{"formula": "rhombohedral Cd4Te3Se", "sg": "R3m", "case": "cadmium monovacancy, Wyckoff site 3a, x = 0, y = 0, z = 0.49", "xc": "r2SCAN+rVV10 with HSE06 band edges", "number of unpaired electrons per defect of charge 0": 0.00, "number of unpaired electrons per defect of charge -1": 1, "number of unpaired electrons per defect of charge -2": 0.00}
{"formula": "Ca3AsN", "sg": "Pnma", "case": "C on As's site", "xc": "r2SCAN with HSE06 band edges", "number of unpaired electrons per defect of charge +1": 2, "number of unpaired electrons per defect of charge 0": 1, "number of unpaired electrons per defect of charge -1": 0.00}
{"formula": "monoclinic Sr4O(SeO3)Se2", "sg": "Pm", "case": "hydrogen interstitial defect", "xc": "r2SCAN with HSE06 band edges", "number of unpaired electrons per defect of charge +1": 0.00, "number of unpaired electrons per defect of charge 0": 1, "number of unpaired electrons per defect of charge -1": 0.00}
{"formula": "scheelite-type KIO4", "case": "oxygen monovacancy", "xc": "r2SCAN with HSE06 band edges", "remark": "further charges may be stable", "number of unpaired electrons per defect of charge +1": 1, "number of unpaired electrons per defect of charge 0": 0.00}
{"formula": "rhombohedral NaErS2", "sg": "R-3m", "case": "nitrogen substituting for sulfur", "xc": "r2SCAN with HSE06 band edges", "number of unpaired electrons per defect of charge +2": 1, "number of unpaired electrons per defect of charge +1": 0.00, "number of unpaired electrons per defect of charge 0": 1, "number of unpaired electrons per defect of charge -1": 0.00}
{"formula": "CaF2", "sg": "Fm-3m", "case": "Li on Ca's site", "xc": "r2SCAN with HSE06 band edges", "number of unpaired electrons per defect of charge +1": 0.00, "number of unpaired electrons per defect of charge 0": 1, "number of unpaired electrons per defect of charge -1": 0.00}
{"formula": "monoclinic Mg5ZnO6", "sg": "C2/m", "case": "zinc monovacancy", "xc": "r2SCAN with HSE06 band edges", "remark": "further charges may be stable", "number of unpaired electrons per defect of charge -1": 1, "number of unpaired electrons per defect of charge -2": 0.00}
{"formula": "monoclinic Mg6Se5S", "sg": "C2/m", "case": "sulfur monovacancy", "xc": "r2SCAN with HSE06 band edges", "remark": "further charges may be stable", "number of unpaired electrons per defect of charge +2": 0.00, "number of unpaired electrons per defect of charge +1": 1, "number of unpaired electrons per defect of charge 0": 0.00}
{"formula": "luzonite-type InGa3P4", "sg": "P-43m", "case": "phosphorus-on-indium antisite", "xc": "r2SCAN with HSE06 band edges", "number of unpaired electrons per defect of charge +2": 0.00, "number of unpaired electrons per defect of charge +1": 1, "number of unpaired electrons per defect of charge 0": 0.00, "number of unpaired electrons per defect of charge -1": 1}
{"formula": "rhombohedral BaZr(BO3)2", "sg": "R-3", "case": "nitrogen substituting for oxygen", "xc": "r2SCAN with HSE06 band edges", "number of unpaired electrons per defect of charge +1": 2, "number of unpaired electrons per defect of charge 0": 1, "number of unpaired electrons per defect of charge -1": 0.00}
{"formula": "hexagonal WS2", "sg": "P-6m2", "case": "hydrogen interstitial defect", "xc": "r2SCAN+rVV10 with HSE06 band edges", "number of unpaired electrons per defect of charge +1": 0.00, "number of unpaired electrons per defect of charge 0": 1, "number of unpaired electrons per defect of charge -1": 0.00}
{"formula": "orthorhombic Th2S5", "sg": "Pbcn", "case": "nitrogen substituting for sulfur, Wyckoff position 8d at (0.1, 0.4, 0.15)", "xc": "r2SCAN with HSE06 band edges", "remark": "further charges may be stable", "number of unpaired electrons per defect of charge 0": 1, "number of unpaired electrons per defect of charge -1": 0.00}